Calculated properties

Task: estimate the HSE06 hybrid DFT result for Al on Zn's site next to N on Te's site in ZnTe in F-43m.
Answer: net spin moment (charge 0) 0 μB

Q: What does HSE06 hybrid DFT give for a Vac_Ge center in diamond-cubic Ge?
A: The net spin moment (charge -3) is 1 μB and the net spin moment (charge -4) is 0 μB.

Task: estimate the HSE06 hybrid DFT result for the Si_Hf–N_O pair in monoclinic HfO₂ (remark: some electrons of N_O–Si_Hf(-2) may be the host's own).
Answer: net spin moment (charge -2) 1 μB

Q: What does HSE06 hybrid DFT give for N on O's site next to N on O's site in alpha-Al2O3 in R-3c (remark: the host may rearrange around N_O–N_O(+3))?
A: The net spin moment (charge +3) is 1 μB.